Within r²SCAN+D3(BJ), an atomically thin sheet of PtV<sub>2</sub>S<sub>6</sub> [C2/m, #12] (2-layer slab) is found to have a mean NN distance of 2.342 angstrom, a distance between the outermost atomic planes of 9.257 angstrom and a mean interlayer spacing ⟨d⟩ of 5.755 angstrom. Within SOGGA, PtCdAg<sub>3</sub> [Cm, #8] is found to have a theoretical band gap E<sub>g</sub> of 0.00 eV. Zr<sub>4</sub>TiMn<sub>7</sub>V<sub>4</sub> [I4mm, #107] was studied in PBEsol, where its formation energy per atom equals -0.07 eV per atom. A silicon-for-phosphorus substitution (Si<sub>P</sub>) in FePO<sub>4</sub> [C2, #5] (1 of 4 replaced) was studied in HSE06, where its theoretical largest eigenvalue gap in the neighborhood of the Fermi level equals 3.068 eV, its theoretical HOMO-LUMO gap equals 0.473 eV, its M<sub>tot</sub> per cell equals 0.999 μ_B and its maximum site-projected spin moment equals 4.185 μ_B. PdF2-type CoF<sub>2</sub> was studied in PBEsol+DMFT (remark: not the ground state), where its maximum PM-phase persistent d-shell moment equals 2.930 μ_B and its largest instantaneous d-shell moment m<sub>inst</sub> equals 2.941 μ_B. A neutral sulfur monovacancy (V<sub>S</sub>) (site 1 of 3) in Mo<sub>2</sub>S<sub>3</sub>Te [P2/m, #10] (24-atom supercell) was studied in rVV10, where its theoretical HOMO-LUMO gap equals 0.017 eV. Within LDA, MnCu3Te4 [P-43m] is found to have a total magnetic moment per atom of 0.26 Bohr magnetons per atom. Within r²SCAN, a neutral zinc-on-magnesium antisite defect (Zn<sub>Mg</sub>) in MgHgZn<sub>2</sub>Te<sub>4</sub> [R3m, #160] (32-atom simulation cell, with respect to the elemental phases) is found to have an E<sub>form</sub> of 0.97 eV. Within PBEsol, Mn<sub>8</sub>Co [I4/mmm, #139] (remark: not the ground state; doubtful; without LO-TO splitting) is found to have a highest phonon wavenumber at q = 0 (without LO–TO splitting) of 277 cm⁻¹. A neutral oxygen monovacancy (V<sub>O</sub>) (4-fold site) in ZnSiO<sub>3</sub> [Pnma, #62] (40-atom simulation cell, with respect to the elemental phases) was studied in SevenNet-l3i5 (machine-learned potential), where its E<sub>form</sub> equals 5.19 eV. Within HSE06, the Ca<sub>5</sub>Se<sub>4</sub>Te (001) surface [I4/m, #87] (thickness t = 11.9 Å) is found to have a surface energy of 0.35 J m⁻². the La<sub>5</sub>FeAg<sub>2</sub> (010) surface [Pbam, #55] (thickness t = 12.2 Å) was studied in HISS (remark: doubtful: it includes the strain energy of another functional's geometry), where its surface energy equals 0.59 J m⁻². Within r²SCAN, CuNi<sub>2</sub>GeO<sub>6</sub> [R3, #146] is found to have a density of states N(E) averaged over approximately E<sub>F</sub> ± 0.4 eV of 0.307 states/eV per atom, a spin polarization near E<sub>F</sub> of -96.10 % and a maximum site-projected spin moment of 1.614 μ_B. Within r²SCAN+SOC, the ullmannite-type IrBiTe (001) surface (thickness t = 13.0 Å) is found to have an electron affinity (EA) of 4.39 eV. YNp<sub>3</sub>Sb<sub>4</sub> [Pm-3m, #221] was studied in LDA, where its total magnetic moment per atom equals 1.47 Bohr magnetons per atom. Within r²SCAN, neutral interstitial germanium (Ge<sub>i</sub>) in Ge<sub>2</sub>Si [C222<sub>1</sub>, #20] (24-atom supercell, Ge-rich conditions) is found to have an E<sub>form</sub> of 2.77 eV. Within vdW-DF2, Ba<sub>3</sub>ScTi<sub>2</sub>O<sub>9</sub> [P-3m1, #164] (remark: doubtful: a missing or small moment may come from starting with too little spin, or none) is found to have a density of states N(E) averaged over approximately E<sub>F</sub> ± 0.4 eV of 0.553 states/eV per atom and a maximum site-projected spin moment of 0.000 μ_B. Within HSE06, Co3Ni5 [P2/m] is found to have a theoretical band gap E<sub>g</sub> of 0.00 eV. A neutral B vacancy (site 1 of 3) in CrB2 [P63/mmc] (48-atom cell) was studied in MS0, where its density of states N(E) averaged over approximately E<sub>F</sub> ± 0.4 eV equals 0.379 states/eV per atom. Sn2Si3C2Ge3 [I-4m2] was studied in LDA, where its formation energy per atom equals 0.42 eV per atom. Within HSEsol, the Ag<sub>8</sub>Zn<sub>2</sub>Ga (001) surface [C2/m, #12] (thickness t = 12.2 Å) is found to have a theoretical band gap E<sub>g</sub> of 0.00 eV. Cs<sub>2</sub>CoS<sub>2</sub>F [P-3m1, #164] was studied in PBEsol, where its mean atomic volume equals 21.1 Å³ per atom. In substituting for Ge in SnGe4SiN8 [I-4] (1 in 8) was studied in r²SCAN, where its theoretical largest eigenvalue gap in the neighborhood of the Fermi level equals 1.266 eV and its theoretical HOMO-LUMO gap equals 0.346 eV. A neutral germanium-on-tellurium antisite defect (Ge<sub>Te</sub>) (3-fold site) in SnGe<sub>4</sub>Se<sub>3</sub>Te<sub>2</sub> [P1, #1] (30-atom simulation cell, with respect to the elemental phases) was studied in PET-OMat-S (machine-learned potential), where its E<sub>form</sub> equals 1.24 eV.